Computed values

Within DFT-r2SCAN, ordered Sr₁.₅Ca₀.₅Ga (space group #71) is found to have a shortest Ca–Ga bond length of 3.13 Å and a shortest Sr–Ga bond length of 3.16 Å.
Within r²SCAN+rVV10, TiSnS4 (space group C2/m) is found to have a real part of the dielectric constant at a wavelength of 633 nm of 10 and an imaginary permittivity ε″ at 633 nm of 8.0.
MnPd6Au12 (space group R-3) was studied in DFT-r2SCAN, where its enthalpy of formation equals -0.1 eV atom⁻¹.
Within r²SCAN with spin–orbit coupling, C₁₃H₁₄MnNO₃ (space group #5) is found to have a spin splitting of the valence band of 0.00 meV and a magnitude of the conduction-band spin splitting of 0.00 meV.
In experiments on ZrO2 (phase not stated), the band gap is 5.8 eV. Within DFT-HSE06, zirconium oxide (ZrO₂) (space group #62) is found to have a computed bandgap energy of 5.5 eV.
Within DFT-r2SCAN, Sr₂Pd₆GaP (space group #166) is found to have a shortest Pd–P bond length of 2.31 Å, a shortest Pd–Ga bond length of 2.49 Å and a shortest Sr–Pd bond length of 3.29 Å.
RuBrCl₃ (space group #12) was studied in r²SCAN+rVV10 shifted to the HSE06 gap, where its long-wavelength refractive index equals 2.46, its high-frequency dielectric constant equals 6.06, its 589 nm refractive index equals 2.91, its long-wavelength Δn equals 0.395, its birefringence value (Δn) at λ = 589 nm equals 0.754 and its direct absorption onset at α = 1 μm⁻¹ equals 2.07 eV.
Within r²SCAN+rVV10, NaCmPo₂ (space group #166) is found to have a CBM effective mass of 0.59 m0.
Ag₂MnCr₂Se₆ (space group #12) was studied in r²SCAN shifted to the HSE06 gap, where its computed onset–gap separation (E_onset − E_gap) equals 0.30 eV, its direct absorption onset at α = 10 μm⁻¹ equals 0.98 eV, its direct contribution to the absorption coefficient at 589 nm equals 35 per μm and its ideal solar cell efficiency η (thickness L = 0.5 μm, direct absorption) equals 3.7 %.
Within r²SCAN+rVV10, BaPtBi3 (space group Pmn21) is found to have a K0 of 57 GPa.
MgCrRh₄Ga₂ (space group #123) was studied in DFT-r2SCAN, where its logarithmic volume derivative of the magnetic moment equals 0.96 and its incompressibility K equals 190 GPa.
Within r²SCAN+rVV10, Y4Bi2SbAs (space group P2/m) is found to have an EFG tensor eigenvalue Vzz for Sb of -1.06 ×10²¹ V/m², an EFG asymmetry (Sb) of 0.60, a Sb quadrupolar coupling constant CQ (absolute value) of 13.9 MHz, a highest zero-field quadrupole resonance frequency of the Sb nuclei of 3.94 MHz, an EFG tensor eigenvalue Vzz for As of -0.83 ×10²¹ V/m² and an EFG asymmetry (As) of 0.89.